First-principles data

GW (G0W0@r²SCAN) gives ordered Hg0.25Cd0.75S0.5Se0.5 in Pmm2 a calculated lowest direct band-gap energy E_dir of 1.070 eV.